When SrZrAg2 (P4/mmm) is calculated with vdW-DF2, the atomic volume is 26.1 Å³/atom. When the vanadium selenide V₂Se₃ (R-3c) is calculated with r2SCAN (remark: not the ground state; doubtful), the formation energy from the elements is -0.75 eV/atom.